With r²SCAN, we obtain for MgMnCoPt (P-43m, no. 215) a total magnetic moment per atom of 1.21 μ_B/atom.
With PBEsol, we obtain for Co3GaGe2 (P6/mmm, no. 191) a total magnetic moment per atom of 0.11 μ_B/atom.
Calculations on Fe3Al2Si (P-3m1, no. 164) (under biaxial strain of +2% in the (0001) plane) with PBEsol yield a total magnetic moment per atom of 0.17 μ_B/atom.
With WC, we obtain for H4CrO2Cl2 (C2/m) (spins up-up-down) a total magnetic moment per atom of 0.15 μ_B/atom.
Measurements on FeCo2Ga (Fm-3m) find a saturation moment per atom of 1.29 μB. Calculations on FeCo2Ga (Fm-3m) with BEEF-vdW yield a total magnetic moment per atom of 1.26 μ_B/atom.
With r²SCAN, we obtain for Pd3Co3Ni (I4mm) a total magnetic moment per atom of 1.07 μ_B/atom.
With r²SCAN, we obtain for NdY2O4Cl (P4/mmm, no. 123) (remark: doubtful: the cell isn't fully relaxed) a total magnetic moment per atom of 0.38 μ_B/atom.
Calculations on TiTaCo4Ir2 (Pmm2, no. 25) with LDA yield a total magnetic moment per atom of 0.00 μ_B/atom.
With PBEsol+SOC, we obtain for UGeSe (I4/mmm, no. 139) (remark: doubtful) a total magnetic moment per atom of 0.43 μ_B/atom.
Calculations on FeCo3Pt2Ni2 (P-4m2) (at 4 GPa) with r²SCAN yield a total magnetic moment per atom of 1.39 μ_B/atom.
With HSE06, we obtain for Sr2CoGa2O6 (C2/m, no. 12) a total magnetic moment per atom of 0.27 μ_B/atom.
Calculations on LaRuMnSi2 (I-4m2, no. 119) with PBEsol yield a total magnetic moment per atom of 0.50 μ_B/atom.